| Crystal | Case | Method | Remark | Result |
|---|---|---|---|---|
| gas-phase reaction HfCp2Cl2 + HOSiH2OSiH2OH → Hf(OSiH2OSiH2OH)Cp2Cl + HCl | second reactant: a molecular model of a pair of neighbouring silanols; surface modeled: silica | r2SCAN-D4//ωB97X-D3(BJ) | not checked against measurements; the saddle lies below the separated products; a proton relay through the neighboring OH wasn't searched, and can be far lower; a lower saddle may exist | activation enthalpy at 298 K (from separated reactants, singlet path) -16.0 kJ/mol |
| gas-phase ligand exchange Pt(MeCp)(CH3)3 + SiH2I2 → Pt(MeCp)(CH3)2I + SiH2ICH3 | - | PW6B95-D3(BJ)//ωB97X-D3(BJ) | not checked against measurements; part of the path wasn't followed, so the barrier may be higher | activation enthalpy at 298 K (from separated reactants, singlet path) 123.6 kJ/mol |
| gas-phase reaction Ge(NEt2)4 + HF → GeF(NEt2)3 + HNEt2 | - | ωB97M(2)//PBE0-D3(BJ) | not checked against measurements; the reactants first form a complex; the barrier from the reactants' complex may be much higher | activation enthalpy at 298 K (one step, from separated reactants) -1.7 kJ/mol |
| gas-phase reaction Ti(OMe)3(OEt) → TiH(OMe)3 + MeCHO | - | CCSD(T)//PBE0-D3(BJ) | not checked against measurements; the saddle lies below the separated products | activation enthalpy at 298 K (one step) 204.4 kJ/mol |
| gas-phase reaction AlH(N(CH3)2)2 → AlH2(N(CH3)2) + CH3NCH2 | - | rev-vdW-DF2//PBE0-D3(BJ) | the same calculation in ωB97M-V missed its lab check on main-group barriers | activation enthalpy at 298 K (one step) 157.1 kJ/mol |
| gas-phase formation of TaBr4Cl and SiH2BrCl from TaBr5 and SiH2Cl2 via ligand exchange | - | PW6B95-D3(BJ)//ωB97X-D3(BJ) | not checked against measurements | activation enthalpy at 298 K (from separated reactants, singlet path) 54.7 kJ/mol |
| gas-phase reaction Al(N(CH3)2)2(hfac) → AlH(N(CH3)2)(hfac) + CH3NCH2 | hfac: hexafluoroacetylacetonate | CCSD(T)//PBE0-D3(BJ) | the same calculation in ωB97M-V missed its lab check on main-group barriers | activation enthalpy at 298 K (one step) 221.3 kJ/mol |
| reaction of HfF4 with SiH4 to form Hf(SiH3)F3 and HF in the gas phase | - | ωB97M-V//ωB97X-D3(BJ) | not checked against measurements; the saddle lies below the separated products | activation enthalpy at 298 K (from separated reactants, singlet path) 200.1 kJ/mol |
| gas-phase reaction InH2Et → InH3 + C2H4 | - | PBE0-D3(BJ) | not checked against measurements | activation enthalpy at 298 K (one step) 141.5 kJ/mol; activation entropy at 298 K and 1 bar (one step) -19 J/(mol K) |
| gas-phase oxygen transfer MoCp2 + N2O → MoOCp2 + N2 | - | PBE0-D3(BJ)//ωB97X-D3(BJ) | the same calculation in ωB97M-V missed its lab check on activation energies | activation enthalpy at 298 K (from separated reactants, triplet path) 17.2 kJ/mol |
| Ir(CH2CHCH2)(CO)3 + H2O → IrH(CH2CHCH2)(OH)(CO)3 (gas phase, oxidative addition) | - | PBE0-D3(BJ)//ωB97X-D3(BJ) | the same calculation in ωB97M-V missed its lab check on activation energies | activation enthalpy at 298 K (from separated reactants, singlet path) 188.7 kJ/mol |
| gas-phase abstraction from WCl5 by CH3 to form WCl4 and CH3Cl | - | CCSD(T)//ωB97X-D3(BJ) | the same calculation in ωB97M-V missed its lab check on activation energies; strong spin-orbit coupling is left out; its basis overbinds saddles with such heavy atoms, so the barrier is probably too low | activation enthalpy at 298 K (from separated reactants, triplet path) 15.3 kJ/mol |
| gas-phase reaction CH2CCHC(CH2)OH → CH2CCCCH2 + H2O | - | PBE0-D3(BJ) | the same calculation in ωB97M-V missed its lab check on main-group barriers | activation enthalpy at 298 K (one step) 315.7 kJ/mol; activation entropy at 298 K and 1 bar (one step) 12 J/(mol K) |
| gas-phase reaction SiH3N(CH3)2 → HN(CH3)2 + SiH2 | - | ωB97M(2)//PBE0-D3(BJ) | the same calculation in ωB97M-V missed its lab check on main-group barriers | activation enthalpy at 298 K (one step) 279.3 kJ/mol |
| gas-phase reaction MoO2Br2 + SiH3NHSiH3 → MoO(N(SiH3)2)(OH)Br2 | second reactant: a molecular model of an imide bridge; surface modeled: silicon nitride | PW6B95-D3(BJ)//ωB97X-D3(BJ) | not checked against measurements | activation enthalpy at 298 K (from separated reactants, singlet path) 93.0 kJ/mol |
| gas-phase reaction BiH2(NH2) → BiH + NH3 | - | ωB97M(2)//PBE0-D3(BJ) | not checked against measurements; the products need a change of spin | activation enthalpy at 298 K (one step) 155.2 kJ/mol |